First-principles data

TiN (#225), (100) cleavage with Fe replacing Ti atoms at the fracture plane, Fe coverage 2.79 nm⁻², i.e. 1 per 4 surface primitive cells, neutral supercell, 2.12 Å interplanar spacing at the cut, both fracture faces terminated by Ti and N | r2SCAN (remark: not checked against measurements) | change in relaxed work of separation per Fe atom (bulk-to-surface segregation energy, negative if embrittling): -0.20 eV | relative change in relaxed cleavage energy compared with the pristine crystal: -3.1 % | relaxed W_sep (total for the two surfaces): 2.87 J m-2
MoSi2 (#139), (001) cleavage with Fe replacing Mo atoms at the fracture plane, C11b structure, Fe sheet of 2.44 nm⁻² or 1 per 4 primitive surface cells, uncharged cell, fracture plane between atomic layers spaced 1.33 Å, Si outermost on each face | r2SCAN+rVV10 on r2SCAN geometries (remark: not checked against measurements) | change in relaxed work of separation per Fe atom (bulk-to-surface segregation energy, negative if embrittling): -1.26 eV | relative change in relaxed cleavage energy compared with the pristine crystal: -9.0 % | relaxed W_sep (total for the two surfaces): 4.98 J m-2